DFT results

[SevenNet-l3i5 (machine-learned potential)] HfAuAl (P63/mmc), fixed NbAuAl cell (remark: without LO-TO splitting): highest zone-center phonon frequency = 280 cm⁻¹
[SevenNet-0 (machine-learned potential)] Ga2NAs (P3m1), under biaxial strain of +0.5% in the (11-20) plane: volume = 17.9 Å³ per atom